Calculated properties

Task: estimate the r2SCAN result for Co2CsP2 (I4/mmm).
Answer: volumetric mass density 5.24 g/cc, cohesive energy 3.95 eV atom⁻¹ and density of states at the Fermi level 0.376 per eV per atom

Task: estimate the anisotropic Eliashberg theory in PBEsol result for HfTiTc (I4mm).
Answer: anisotropic Eliashberg T_c 10.7 K

Task: estimate the r²SCAN+rVV10 result for H2ILuO5 (P1).
Answer: cell volume per atom 11.7 A^3/atom

Task: estimate the r²SCAN+rVV10 result for Ba3Cd2Sb4 (C2/m).
Answer: volumetric mass density 5.96 g/cc, E_hull (compound itself excluded from the hull) -11 meV atom⁻¹, cohesive energy 3.24 eV atom⁻¹ and density of states at the Fermi level 0.11 per eV per atom

Q: What does r²SCAN, from the optical spectrum give for Rh2Th3B2N3 (I4/mmm)?
A: The free-carrier plasma energy is 4.54 eV.

Task: estimate the r2SCAN result for YRu2B2 (Fddd).
Answer: cell volume per atom 14.3 A^3/atom

Task: estimate the HSE06 result for CsLuO2 (P63/mmc).
Answer: formation enthalpy -2.66 eV atom⁻¹

Task: estimate the r²SCAN with independent particles and HSE06's gap, where absorption reaches 1 per μm result for Li3S2 (P-3m1) (gap: HSE06, wavelength: 350, thickness: 500) (remark: 1.33 eV above the gap).
Answer: absorption onset (α = 1 μm⁻¹) 4.15 eV

Task: estimate the PBEsol, from the optical spectrum result for Sc4Zr4Pt7Cu (P-43m) (wavelength: 633, thickness: 10).
Answer: free-carrier plasma energy 5.34 eV

Q: What does r²SCAN+rVV10 give for NaAsTe2 (P21)?
A: The volumetric mass density is 4.93 g/cc and the cohesive energy is 2.71 eV atom⁻¹.

Q: What does a learned potential, quasi-harmonic to first order, on a structure that the potential relaxed and DFT didn't give for AlNiSi2 (P3m1)?
A: The axial thermal expansivity (1/c)(dc/dT) at 300 K from an ML potential is 7.5 10⁻⁶/K.

Task: estimate the r²SCAN+rVV10 result for RbSe4TaTl2 (I-42m).
Answer: formation enthalpy -0.90 eV atom⁻¹

Q: What does r2SCAN give for AcGeNi4 (P-6m2)?
A: The bulk resistivity at room temperature is 23.8 μΩ·cm.

Q: What does r2SCAN give for AsCoLi (F-43m)?
A: The formation enthalpy is -0.30 eV atom⁻¹.

Task: estimate the r2SCAN result for CaO6PbTi2 (Pmc21).
Answer: total magnetic moment per atom 0.00 Bohr magnetons per atom

Q: What does HSE06 give for CaSiSr (Pnma)?
A: The formation enthalpy is -0.43 eV atom⁻¹.

Task: estimate the r²SCAN+rVV10 result for TlSc(SO4)2 (P-3m1).
Answer: volumetric mass density 3.96 g/cc, E_hull (compound itself excluded from the hull) 12 meV atom⁻¹ and cohesive energy 4.99 eV atom⁻¹

Task: estimate the r2SCAN result for BeCaO2 (I-42d).
Answer: total magnetic moment per atom 0.00 Bohr magnetons per atom

Task: estimate the r²SCAN+rVV10 result for Sc5Re2C7 (Cmmm).
Answer: formation enthalpy -0.63 eV atom⁻¹

Q: What does PBE give for PtSnZn (F-43m)?
A: The volumetric mass density is 10.39 g/cc, the E_hull (compound itself excluded from the hull) is 10 meV atom⁻¹, the cohesive energy is 3.72 eV atom⁻¹ and the density of states at the Fermi level is 0.40 per eV per atom.

Task: estimate the a calculation of effective masses (r²SCAN on HSE06+D3's structure, without spin-orbit coupling) result for NaSbSr (Pnma).
Answer: lowest hole effective mass in any crystal direction 0.34 m_e, highest hole effective mass in any crystal direction 1.08 m_e, energy separation to the next band at the valence band maximum 0.05 eV, minimum CB to CB+1 separation ΔE_min around the CBM 0.00 eV, minimum splitting between the top two valence bands near the VBM 0.00 eV and larger of mean m_e* and mean m_h* at the r²SCAN level 0.56 m_e

Q: What does r2SCAN give for CuLi2NbS4 (P-42m)?
A: The total magnetic moment per atom is 0.00 Bohr magnetons per atom.

Task: estimate the r²SCAN+rVV10 result for Mg2TiO4 (P4122).
Answer: cell volume per atom 10.6 A^3/atom

Q: What does r2SCAN give for barium metatantalate (P4/mmm)?
A: The formation enthalpy is -3.23 eV atom⁻¹.

Task: estimate the r2SCAN result for AsCaIZn (P-3m1).
Answer: electron band mass 0.16 m_e

Q: What does r²SCAN, from the Fermi surface give for NiPSr (P63/mmc)?
A: The average plasma frequency is 4.36 eV.

Task: estimate the r2SCAN result for Au3Cd (I4/mmm).
Answer: flat-surface solar absorptance 18 %, localized surface plasmon resonance quality factor −ε_1/ε_2 at 250 nm 0.14, R at 250 nm 31 %, light transmittance τ_v of a layer of thickness 10 nm under daylight illumination 45 % and polarization contrast in reflectance at 250 nm 1 points

Q: What does r2SCAN give for AsBi3Cs4Sn2 (Cm)?
A: The volumetric mass density is 5.08 g/cc, the E_hull (compound itself excluded from the hull) is 9 meV atom⁻¹ and the cohesive energy is 2.37 eV atom⁻¹.

Task: estimate the r2SCAN result for CuScSi (Pmma).
Answer: formation enthalpy -0.44 eV atom⁻¹

Task: estimate the PBEsol, from the optical spectrum result for C8Cd3Si8 (P3m1) (wavelength: 450, thickness: 10).
Answer: free-carrier plasma energy 2.76 eV

Task: estimate the r²SCAN+rVV10 result for F4OPbTi (C2).
Answer: formation enthalpy -3.14 eV atom⁻¹

Task: estimate the r2SCAN result for ytterbium trialuminide (Pm-3m).
Answer: bulk resistivity at room temperature 9.8 μΩ·cm